With GGA-PBEsol, we obtain for a cluster of 5 Al atoms on the clean Ti termination of TiN(111) (lowest flat-lying form) (remark: includes a change of the slab's own moment; the slab's magnetism may be an artefact) a minimum Al-Al interatomic distance in the cluster of 2.64 Å, a shortest distance to a surface Ti atom of 2.65 Å, a Bader net charge on the supported cluster (positive = electron-deficient) of -1.99 e, a total Hirshfeld spin moment of the cluster of 0.0 Bohr magnetons and a cluster–support adhesion energy, E_adh (gas-phase cluster fixed in the adsorbed geometry as reference, positive for binding) of 12.79 eV.